DFT (r2SCAN) predicts that UVSe3 [Pnma] has a rms displacement along one axis at 298 K (U) of 0.094 Å, a rms displacement along one axis at 298 K (V) of 0.089 Å and a rms displacement along one axis at 298 K (Se) of 0.091 Å.